DFT results

* LaAlGeO5 (C2/c), neutral vacancy on the O sublattice (next to 2 Al), 32-atom host supercell, chemical potentials taken from the elemental phases: DFT-PBEsol formation enthalpy 6.47 eV